Simulation summary

Crystal; Space group; Theory; net magnetic moment μ [μB/atom]
Sc2CHF; P-3m1; r²SCAN+rVV10; 0.00